Simulation summary

- •N≡Si2Ga dangling bond with an added H, near the interface of Si3N4 on polar-face GaN, 1.4 Å into the amorphous Si3N4 from interface 1, the Ga face, (0001), of GaN against Si3N4: HISS (remark: one site in one model; a lower structure may be missing; not checked against measurements) H binding energy relative to the gas-phase atom (positive when bound, EF midway between the VBM and CBM of GaN) 3.81 eV, binding energy relative to an isolated H atom with the Fermi level at the conduction band minimum of GaN (positive = bound) 1.78 eV
- C_O + H near the interface of amorphous HfO2 on amorphous In3GaZn2O8, 2.5 Å into the amorphous In3GaZn2O8 from interface 1: HISS (remark: one site in one model; includes a wider rearrangement of the stack; its depth differs with its charge; not checked against measurements) energy gain on capture of a free H atom (positive if bound) without change of the charge state +2 2.01 eV
- H-decorated V_Ga near the As-terminated interface of Al2O3 on In0.5Ga0.5As(001), 5.4 Å into the In0.5Ga0.5As from interface 1, the upper As-terminated (001) face of In0.5Ga0.5As against Al2O3: HSE06 (remark: one site in one model; the defect moves or rebonds away from this site; includes a wider rearrangement of the stack; not checked against measurements) energy gain on capture of a free H atom (positive if bound) without change of the charge state +2 2.42 eV, energy gain on capture of a free H atom (positive if bound) without change of the charge state +1 1.91 eV, energy gain on capture of a free H atom (positive if bound) without change of the charge state 0 2.63 eV, binding energy (BE) relative to gas-phase atomic H (EF − E_VBM = 0 in In0.5Ga0.5As, positive means bound) 2.10 eV, H binding energy relative to the gas-phase atom (positive when bound, EF midway between the VBM and CBM of In0.5Ga0.5As) 2.05 eV
- N_O + H near the interface of amorphous HfO2 on amorphous InGaZn4O7, 6.7 Å into the amorphous InGaZn4O7 from interface 1: HISS (remark: one site in one model; includes a wider rearrangement of the stack; an unsure charge correction; its depth differs with its charge; the passivant doesn't stay bonded at the defect; not checked against measurements) energy gain on capture of a free H atom (positive if bound) without change of the charge state +5 3.47 eV, energy gain on capture of a free H atom (positive if bound) without change of the charge state +4 2.00 eV, energy required to remove the H atom to a free atom, with the Fermi level at the VBM of amorphous InGaZn4O7 6.11 eV, energy released on binding a free H atom, with the Fermi level at mid-gap of amorphous InGaZn4O7 4.41 eV
- N on O's site with added H near the interface of amorphous HfO2 on amorphous In2O3, 0.6 Å into the amorphous In2O3 from interface 1: HSE06 (remark: one site in one model; includes a wider rearrangement of the stack; a lower state of another sort isn't counted; not checked against measurements) energy required to remove the H atom to a free atom, with the Fermi level at the CBM of amorphous In2O3 3.71 eV
- S on N's site with added H near the interface of SiO2 on the polar faces of GaN, 3.9 Å into the GaN from interface 1, the Ga face, (0001), of GaN against SiO2: HSE06 (remark: one site in one model; not checked against measurements) energy gain on capture of a free H atom (positive if bound) without change of the charge state +1 -0.37 eV, binding energy (BE) relative to gas-phase atomic H (EF − E_VBM = 0 in GaN, positive means bound) 2.90 eV, H binding energy relative to the gas-phase atom (positive when bound, EF midway between the VBM and CBM of GaN) 1.29 eV, binding energy relative to an isolated H atom with the Fermi level at the conduction band minimum of GaN (positive = bound) 0.84 eV
- an As vacancy with added H near the interface of Al2O3 on As-terminated GaAs(001), 0.7 Å into the GaAs from interface 1, the upper As-terminated (001) face of GaAs against Al2O3: HSE06 (remark: one site in one model; the defect moves or rebonds away from this site; includes a wider rearrangement of the stack; its depth differs with its charge; not checked against measurements) energy gain on capture of a free H atom (positive if bound) without change of the charge state +1 2.17 eV, energy gain on capture of a free H atom (positive if bound) without change of the charge state 0 3.28 eV, binding energy (BE) relative to gas-phase atomic H (EF − E_VBM = 0 in GaAs, positive means bound) 3.28 eV
- S substituting for C, plus added H, near the SiO2/4H-SiC(11-20) interface, 2.2 Å into the 4H-SiC from interface 1: HISS (remark: one site in one model; includes a wider rearrangement of the stack; not checked against measurements) binding energy with respect to free atomic hydrogen (positive when bound) for EF at the valence band edge of 4H-SiC 3.31 eV
- O dangling bond (backed by three Hf) with added H near the interface of amorphous HfO2 on monolayer WS2, 1.5 Å into the amorphous HfO2 from interface 2: r²SCAN+rVV10 (remark: one site in one model; a lower structure may be missing; not checked against measurements) energy gain on capture of a free H atom (positive if bound) without change of the charge state 0 4.82 eV, binding energy (positive if bound) relative to a free H atom, Fermi level at the VBM of monolayer WS2 4.57 eV, atomic H binding energy (positive if bound), EF at mid-gap of single-layer WS2 3.71 eV, H binding energy vs. the free atom, positive when bound, EF at the 1L-WS2 CBM 2.86 eV
- C on O's site with added H near the interface of amorphous SiO2 on β-Ga2O3(-201), 3.2 Å into the β-Ga2O3 from interface 1: r²SCAN (remark: one site in one model; includes a wider rearrangement of the stack; not checked against measurements) energy gain on capture of a free H atom (positive if bound) without change of the charge state +3 3.96 eV, energy gain on capture of a free H atom (positive if bound) without change of the charge state +2 2.47 eV
- (V_O + H) near the interface of amorphous SiO2 with overlying monoclinic HfO2(001), 1.5 Å into the monoclinic HfO2 from interface 1: HISS (remark: one site in one model; the defect moves or rebonds away from this site; includes a wider rearrangement of the stack; not checked against measurements) energy gain on capture of a free H atom (positive if bound) without change of the charge state -1 3.27 eV, binding energy (positive if bound) relative to a free H atom (Fermi level at the CBM of monoclinic HfO2) 2.70 eV